Computed values

Task: estimate the SOGGA result for a substitutional gold impurity at the molybdenum site (AuMo) in A15 trimolybdenum silicide (Pm3̄n) (1 in every 24 substituted).
Answer: D(E) averaged from about 0.4 eV below to about 0.4 eV above EF 0.537 states/eV per atom

Task: estimate the HSE06 hybrid DFT result for the (0001) surface of Sr3MnN3 (P63/m) (5.2 Å film).
Answer: net spin moment 0.14 μ_B/atom

Task: estimate the MS-PBEl result for a substitutional carbon impurity at the arsenic site (CAs) (site 7 of 8) in ordered In₀.₂₅Al₀.₇₅BAs₂ (Cm) (1 in every 24 substituted).
Answer: D(E) averaged from about 0.4 eV below to about 0.4 eV above EF 0.085 states/eV per atom

Task: estimate the DFT (PBEsol) result for a substitutional silver impurity at the rhodium site (AgRh) in HfMoRhZr (P4mm) (1 in every 8 substituted).
Answer: D(E) averaged from about 0.4 eV below to about 0.4 eV above EF 0.766 states/eV per atom

Task: estimate the DFT-LDA result for RuTlF6 (R-3m).
Answer: net spin moment 0.38 μ_B/atom

Q: What does r²SCAN+SOC give for a neutral yttrium-site vacancy (VY) in CaLa₉Y₂ (P4/mmm) (24-atom supercell)?
A: The D(E) averaged from about 0.4 eV below to about 0.4 eV above EF is 1.423 states/eV per atom.

Task: estimate the r2SCAN meta-GGA result for the Cu₃Ga₈Pd₂(0 1 0) surface (Cmmm) (thickness t = 6.1 Å).
Answer: electron work function 4.54 eV

Task: estimate the DFT-LDA result for a (11-20) film of Hg₂La (approximately 8 Å thick, with Cd on the outermost Hg sites).
Answer: D(E) averaged from about 0.2 eV below to about 0.2 eV above EF 0.885 states/eV per atom

Task: estimate the r2SCAN meta-GGA result for the ordered Hf₀.₅Ti₀.₅NiSi(1 0 0) surface (Pmn2₁) (thickness t = 7.4 Å).
Answer: D(E) averaged from about 0.2 eV below to about 0.2 eV above EF 0.814 states/eV per atom

Task: estimate the DFT (PBEsol) result for SSiY₂ (I4₁/amd).
Answer: bulk modulus B 82 GPa

Task: estimate the r2SCAN meta-GGA result for the In₂Mg₇(101̄0) surface (P3̄1m) (thickness t = 9.5 Å).
Answer: D(E) averaged from about 0.2 eV below to about 0.2 eV above EF 0.507 states/eV per atom

Task: estimate the r²SCAN+D3(BJ)-ATM+SOC result for the TaTi₃(1 0 0) surface (Imm2) (thickness t = 8.4 Å).
Answer: electron work function 3.44 eV

Task: estimate the DFT (PBEsol) result for the L12 TbTl₃(1 1 1) surface (thickness t = 5.4 Å) (remark: not the ground state).
Answer: net spin moment 1.42 μ_B/atom

Q: What does HSE06 hybrid DFT give for a neutral indium-site vacancy (VIn) (next to 2 As and 2 Sb) in ordered In₀.₄Ga₀.₆As₀.₂Sb₀.₈ (Imm2) (30-atom supercell)?
A: The computed energy gap between occupied and unoccupied states is 0.000 eV.

Task: estimate the r²SCAN+rVV10 result for PtGaSi (P4/nmm) (remark: doubtful: it includes the strain energy of another functional's geometry).
Answer: formation energy from the elements -0.57 eV/atom

Task: estimate the TM result for a sheet of TlBr (Cmcm) (1 layer) (remark: doubtful: it includes the strain energy of another functional's geometry).
Answer: formation energy from the elements -0.85 eV/atom

Q: What does BEEF-vdW give for the IrRhTi₂(0 0 1) surface (Cmcm) (thickness t = 6.4 Å)?
A: The computed Eg is 0.00 eV.

Q: What does HSE06 hybrid DFT give for a substitutional phosphorus impurity at the tellurium site (PTe) in AuIr₂Te₄ (Fd3̄m) (1 in every 32 substituted)?
A: The energy of substitution is 0.63 eV.

Task: estimate the DFT (PBEsol) result for neutral silicon on the cobalt site (SiCo) (next to 8 Si) in Co₃MoSi₅ (I4̄m2) (36-atom supercell).
Answer: D(E) averaged from about 0.4 eV below to about 0.4 eV above EF 0.349 states/eV per atom

Q: What does HSE06 hybrid DFT give for a (111) film of Ru₃V (film thickness ~9 Å)?
A: The computed Eg is 0.00 eV.

Q: What does DFT (PBEsol) give for InMg₂Ni₃ (P6₃/mmc)?
A: The D(E) averaged from about 0.4 eV below to about 0.4 eV above EF is 0.671 states/eV per atom.

Q: What does HSE06 hybrid DFT give for a neutral Ni-on-Cu antisite in Mg2NiCu3 (R-3m) (24-atom cell)?
A: The D(E) averaged from about 0.4 eV below to about 0.4 eV above EF is 0.304 states/eV per atom.

Q: What does r2SCAN meta-GGA give for ordered Ba₀.₇₅Sr₀.₂₅Si₂ (P3̄m1)?
A: The formation energy from the elements is -0.42 eV/atom.

Q: What does DFT (PBEsol) give for GeYZr (P4/nmm)?
A: The D(E) averaged from about 0.2 eV below to about 0.2 eV above EF is 0.871 states/eV per atom, the Hill-averaged shear modulus GH is 44.68 GPa, the E_Hill is 114.8 GPa, the second-order elastic constant C11 is 129.2 GPa, the second-order elastic constant C12 is 79.93 GPa and the second-order elastic constant C13 is 49.43 GPa.

Q: What does HSE06 hybrid DFT give for the ordered Ta₃W₀.₅Mo₀.₅(1 0 0) surface (I4/mmm) (thickness t = 9.1 Å) (remark: doubtful: it includes the strain energy of another functional's geometry)?
A: The surface formation energy is 2.75 J/m^2.

Q: What does EAM (force field) give for the Mo₃Ti₂(1 0 0) surface (C2/m) (thickness t = 12.7 Å)?
A: The surface formation energy is 1.69 J/m^2.

Q: What does OFR2 give for the Ag₄Pd₅Pt(1 1 0) surface (P4/mmm) (thickness t = 7.9 Å)?
A: The D(E) averaged from about 0.2 eV below to about 0.2 eV above EF is 0.807 states/eV per atom.

Task: estimate the r²SCAN+SOC result for the AuBi₄Pd₂(101̄1) surface (R3̄m) (thickness t = 3.9 Å) (remark: doubtful: it includes the strain energy of another functional's geometry).
Answer: surface formation energy 0.30 J/m^2

Q: What does PBEsol+D3(BJ) give for I substituting for Te (site 2 of 4) in Sb6S2Te7 (C2/m) (1 in 21) (remark: doubtful: it includes the strain energy of another functional's geometry)?
A: The energy of substitution is -0.11 eV.

Q: What does HSE06 hybrid DFT give for the Al₂BiSb(1 1 0) surface (I4̄2d) (thickness t = 4.4 Å)?
A: The average nearest-neighbour interatomic distance is 2.648 angstrom, the distance between the top and bottom atomic planes of the slab is 2.981 angstrom and the shortest interatomic contact is 2.614 angstrom.

Q: What does DFT-LDA give for L12 PtNi3 (Pm-3m)?
A: The D(E) averaged from about 0.4 eV below to about 0.4 eV above EF is 1.668 states/eV per atom, the spin polarization near the Fermi level is -40.94 % and the largest local magnetic moment (spin contribution) is 0.607 μ_B.

Q: What does r2SCAN meta-GGA give for a neutral Rh-on-Al antisite (site 8 of 8) in IrRh2Al8 (P1) (33-atom cell)?
A: The average outward relaxation of the first-neighbor shell around the defect is -0.081 angstrom and the max. displacement of host atoms is 0.512 angstrom.